| formula | space group | functional | remark | m_e* [m_0] |
|---|---|---|---|---|
| Ca4PI5 | C2/m | DFT-PBEsol | doubtful | 0.58 |